Computed values

HSE03 gives the Ir_Rh defect in hexagonal WRh3 [No. 194] (substituted fraction x = 1/18) (remark: doubtful: the average over energy may be far from the value at the Fermi level itself, and can even change the other way) a density of states within about 0.4 eV of the Fermi level of 0.591 states/eV per atom.
r²SCAN-L predicts that the Ga_Al defect in A15 triniobium aluminide [No. 223] (25% Ga-doped) (remark: doubtful: the cells may differ in a second way, such as a distortion that only some of them made, so their differences needn't come from the stated change) has a density of states within about 0.4 eV of the Fermi level of 1.268 states/eV per atom.
TASK predicts that Ge substituting for Ta in 2H-TaSe2 [P63/mmc] (1 in 8) (remark: doubtful: the cells may differ in a second way, such as a distortion that only some of them made, so their differences needn't come from the stated change) has a density of states within about 0.4 eV of the Fermi level of 0.467 states/eV per atom.
MVS gives the neutral O_i defect in tetragonal FePd9Sn2 [No. 123] (24-site supercell) a density of states within about 0.4 eV of the Fermi level of 0.447 states/eV per atom, a spin polarisation near the Fermi level of -21.40 %, a net spin moment of the cell of 8.95 μB and a largest spin moment on one atom of 3.558 μB.
HSE06 predicts that the Ni_Cu defect in auricupride (AuCu3) (substituted fraction x = 1/24) has a density of states within about 0.4 eV of the Fermi level of 0.224 states/eV per atom.
r2SCAN predicts that the Cd_In defect in trigonal AgZnIn [No. 156] (substituted fraction x = 1/9) (remark: doubtful) has a density of states within about 0.4 eV of the Fermi level of 0.283 states/eV per atom.
WC predicts that tetragonal Pt2Si (diplatinum silicide) [No. 139] has a density of states within about 0.4 eV of the Fermi level of 0.275 states/eV per atom.
r2SCAN predicts that the neutral H_i defect in tetragonal Ba2CuZnO4 [No. 123] (32-site supercell) has a density of states within about 0.4 eV of the Fermi level of 0.133 states/eV per atom.
r2SCAN gives I substituting for Te in kotulskite (PdTe) [P63/mmc] (1 in 16) a density of states within about 0.4 eV of the Fermi level of 0.511 states/eV per atom.
PBEsol gives the neutral V_In defect in tetragonal NbPt6In [No. 123] (32-site supercell) a density of states within about 0.4 eV of the Fermi level of 0.494 states/eV per atom.
PBEsol predicts that the Ag_Mo defect (next to 4 Nb and 4 W) in trigonal Nb3W2Mo4 [No. 164] (substituted fraction x = 1/16) has a density of states within about 0.4 eV of the Fermi level of 0.584 states/eV per atom.
r2SCAN predicts that the Hg_Al defect in Heusler MnFe2Al (substituted fraction x = 1/8) (remark: not the ground state) has a density of states within about 0.4 eV of the Fermi level of 0.972 states/eV per atom, a spin polarisation near the Fermi level of -50.70 %, a net spin moment of the cell of 63.55 μB and a largest spin moment on one atom of 2.970 μB.